First-principles data

amorphous InGaZnO4 (cooled at 270 K/ps), Ga atom (bonded to 4 O; 3.20 Å from the defect) at interstitial H (charge -1; as H on metal; nearest metals Zn at 1.7 Å, In at 1.9 Å, Zn at 2.6 Å, Ga at 2.8 Å and Ga at 3.0 Å); r²SCAN (remark: such values missed their lab check; a learned potential made the glass; usually not the lowest form at this charge); ⁷¹Ga C_Q: 6.9 MHz; quadrupolar asymmetry parameter η_Q: 0.44
amorphous Si2N2O with 1.7 NH2, 3.4 OH and 3.4 NH per nm², reaction O-H* + Hf(NEtMe)4 → O-Hf(NEtMe)3* + HNEtMe (Hf(NEtMe)4 = tetrakis(ethylmethylamido)hafnium), 1.18 nm² cell, gas at 10 Pa; transition-state theory on HSE06-D3(BJ)//r2SCAN+rVV10 (remark: r2SCAN+rVV10 missed its lab check on sticking probabilities; an upper limit; its edge-sharing tetrahedra may be unusually reactive; no saddle was found; one patch of a glass that a learned potential made; the slab has a lower form); log10 of the reactive sticking probability at 250 °C: 0.0